Within DFT (PBEsol), Zr3CrSi4C8 (space group P1) is found to have a total magnetic moment per atom of 0.03 Bohr magnetons per atom.